Computed values

| Compound | Symmetry | System | experimental value | Functional | Result |
|---|---|---|---|---|---|
| ZnS | No. 160 | V_{S}^0 center (site 4 of 4), 32-atom supercell | undoped ZnS (zincblende, F-43m): band gap 3.54 eV (300 K, direct) | PBE0@PBE | calculated widest gap near the Fermi level 3.156 eV; calculated gap between filled and empty levels 3.156 eV |
| rock-salt HfN(001) surface | No. 225 | 9.1 Å slab | - | PBE | mean distance to the nearest neighbour 2.210 Å; distance between the film's outermost nuclei 6.938 Å; shortest distance between two atoms 2.143 Å |